Simulation summary

Sn7GeO16 (Immm) by Boltzmann equation in r²SCAN => ratio of κL in the most conductive direction to that in the least conductive at 300 K (Boltzmann transport, r²SCAN) 1.19, κ_lat along the lowest-conductivity axis (T = 300 K, BTE, r²SCAN) 24.39 W/m-K, average relative linewidth ⟨Γ/ω⟩ at 300 K from the r2SCAN phonon Boltzmann equation 0.86 %, average κL (r2SCAN, 300 K) 26.2 W/m-K
Sc3ZnC2 (P6_3/mmc) by a learned potential, on a structure that the potential relaxed and DFT didn't => V_MLIP (MLIP-relaxed geometry, not DFT-relaxed) 16.10 Å³ per atom, ΔEf with both energy and relaxation from an ML potential instead of DFT -0.462 eV atom⁻¹, ML-potential decomposition energy (negative if stable, structure relaxed by the potential and not by DFT) 121 meV per atom
BiMgCdAlTe2 (Imm2) by r²SCAN+rVV10 => density ρ 5.22 g/cm³, energy relative to competing phases 62 meV per atom, atomisation energy per atom 2.86 eV atom⁻¹
Na2ScIn3Te6 (P-3m1) by r²SCAN+rVV10 => ΔEf -0.84 eV atom⁻¹
TaVO5 (P4/n) by r²SCAN+U => calculated bandgap 2.34 eV
In4TeSe2 (Pnnm), temperature: 600, bands: hse06, carriers: electrons, doping: 19 by phonons at Γ and the response to a field (r²SCAN+rVV10) => static dielectric constant used in AMSET 30.9, effective PO phonon energy ħω_PO 12 meV
Y2InGa3O9 (P6_3cm) by DFT-r2SCAN => B0 179 GPa
Ni3Ga2Al (P-6m2), spin-orbit: if heavy by phonons alone in r²SCAN, at 300 K => intrinsic (phonon-limited) resistivity ρe-ph at T = 300 K (r²SCAN plus SOC correction, if any) 6.75 μΩ-cm, r2SCAN electron mean free path at 300 K, including any spin-orbit correction 17.4 nm
Hf2ZrB2C2 (R3m) by DFT-PBEsol => phonon contribution to the resistivity at T = 300 K along the best-conducting axis, including spin-orbit effects 10.09 μΩ-cm, ratio of the largest to the smallest principal resistivity with spin-orbit coupling (SOC) 1.15, electrical resistivity due to phonon scattering at 77 K in the Ziman approximation, with spin-orbit interaction 0.75 μΩ-cm, relative temperature coefficient of the electron-phonon resistivity, d(ln ρ)/dT, at 300 K with spin-orbit coupling (SOC) 0.514 % per K, Drude relaxation time at 300 K with spin-orbit coupling 30.0 fs, PBEsol plasma energy including spin-orbit coupling 3.84 eV
CaAu (Pm-3m) by DFT-r2SCAN => calculated bandgap 0.00 eV
Zr2O (Pnnm), spin-orbit: if heavy by phonons alone in r²SCAN, at 300 K => intrinsic (phonon-limited) resistivity ρe-ph at T = 300 K (r²SCAN plus SOC correction, if any) 34.88 μΩ-cm, r2SCAN electron mean free path at 300 K, including any spin-orbit correction 6.6 nm
Rb10Cu2Cd3Sn3Sb2 (Cmcm) by DFT-r2SCAN => Λ at κ_cum/κL = 0.5 (r2SCAN phonon BTE, 300 K) 7.0 nm, Tr(κL)/3 of the isotopically pure material at 300 K (BTE, r2SCAN functional) 0.44 W/m-K, four-phonon (4ph) share of scattering among the phonons responsible for heat transport at 300 K from the Peierls–Boltzmann equation in r2SCAN 15.0 %
vanadium dioxyfluoride (VO2F) (Pbam) by r²SCAN+U => shear modulus G 20 GPa, modulus of elasticity 48 GPa
Zr3TiPt2N (Fd-3m), (110) surface by DFT-r2SCAN => surface energy γ 2.27 J/m²
Be2TiO4 (Cmmm) by DFT-r2SCAN => ΔEf -2.97 eV atom⁻¹
Ac5Pb3Ge (P6_3/mcm) by DFT-r2SCAN => density ρ 9.04 g/cm³, energy relative to competing phases 45 meV per atom, atomisation energy per atom 4.09 eV atom⁻¹, N(EF) 0.81 per eV per atom
Cs2PtSe16 (P-4b2) by r²SCAN+rVV10 => density ρ 5.08 g/cm³, energy relative to competing phases 4 meV per atom, atomisation energy per atom 3.03 eV atom⁻¹
AgAuSiSe3 (P2_1/c) by AMSET without the carriers' screening of phonons (r²SCAN's bands fitted to HSE06's, with spin-orbit coupling) => Fröhlich scattering fraction for electrons in the impurity-free crystal at 600 K 84 %, n-type power factor anisotropy at 600 K (AMSET, best-axis peak over worst-axis value at the same doping) 157.5, maximum n-type power factor along the best axis at 600 K (AMSET) 40.1 μW/(cm K²), AMSET n-type conductivity at 600 K for n = 10¹⁹ cm⁻³ 13 S/cm, electron drift mobility μ computed using AMSET at a carrier density of 10¹⁹ cm⁻³ and 600 K 8 cm²/(V s)
Pd3Bi5Te (P3m1) by DFT-r2SCAN => Allen-Dynes logarithmic average frequency ωln calculated with the r2SCAN functional 8.3 meV, clean-limit London penetration depth (r2SCAN) 44 nm, r2SCAN superconducting coherence length in the clean limit 2105 nm, λep⟨(ħω)²⟩ with the r²SCAN functional 43 meV²
Ru7Pd5As36 (P-3) by DFT-r2SCAN => atomic volume 19.5 Å³ per atom
Li3SrN3 (P1), (0 0 1) slab by DFT-r2SCAN => surface energy γ 0.64 J/m²
lithium vanadium disulfide (LiVS2) (R3m), temperature: 300 by DFT-PBEsol => phonon thermal conductivity κph in the best heat-conducting direction at 300 K (Boltzmann transport, PBEsol functional) 17.12 W/m-K, PBEsol-BTE mean phonon thermal conductivity at 300 K neglecting phonon-isotope scattering 12.85 W/m-K, four-phonon scattering fraction for heat-carrying phonons at 300 K (BTE, PBEsol) 10.1 %, phonon mean free path at 50% cumulative lattice thermal conductivity at 300 K (BTE, PBEsol) 22.0 nm, lattice thermal conductivity along the a axis at 300 K from the Boltzmann transport equation with the PBEsol functional 17.12 W/m-K, lattice thermal conductivity along the b axis at 300 K from the Boltzmann transport equation with PBEsol 17.12 W/m-K
Sn4Te3Se (Pm), temperature: 900, bands: hse06, carriers: electrons, doping: 19 by perturbation theory (r²SCAN) => ε∞ (AMSET input) 19.2
HgIn2Te4 (P212121) by DFT-HSE06 => calculated direct band gap 1.15 eV [measured: HgIn2Te4 (phase not stated): smallest direct gap = 0.94 eV]
ScAlGe (Cmcm), (130) surface by DFT-r2SCAN => surface energy γ 0.95 J/m²
Ti2O3F2 (Immm) by DFT-r2SCAN => net magnetic moment μ 0.00 Bohr magnetons per atom
CoScTe (F-43m), compare: mixture by DFT-PBEsol => Eg (PBEsol) 0.93 eV
Li2FeInO4 (I-4m2) by r²SCAN+U => net magnetic moment μ 0.00 Bohr magnetons per atom
Fe3Co2Ir3 (R-3m) by DFT-r2SCAN => shear modulus G 108 GPa, modulus of elasticity 282 GPa
tungsten trioxide (WO3) (P2_12_12_1), (0 1 1) slab by DFT-r2SCAN => surface energy γ 0.46 J/m²
LiTiOF (Cc), spin polarisation off by DFT-r2SCAN => calculated bandgap 0.00 eV
PO2 (R3m) by GW (G0W0@r²SCAN) => calculated bandgap 8.59 eV